crystal & symmetry & functional & result \\
\hline
ScMgRu & Cmcm & DFT (r2SCAN) & energy of formation -0.34 eV per atom \\
rhombohedral BaV$_6$Se$_8$ & R$\bar{3}$ & DFT (r2SCAN) & nearest neighbours (V–Se) 2.44 Å; nearest neighbours (Ba–Se) 3.09 Å \\